At the ωB97X-D3(BJ) level, gaseous CFCl2I⁻ (doublet, anion of: dichlorofluoroiodomethane) shows a Hirshfeld spin population per Cl atom of 0.07 and a Hirshfeld spin population ρ_spin(I) of 0.39.

At the ωB97X-D3(BJ) level, gaseous HfEtCl3⁻ (doublet, anion of: trichloro(ethyl)hafnium) shows a Hirshfeld spin population per Cl atom of 0.04.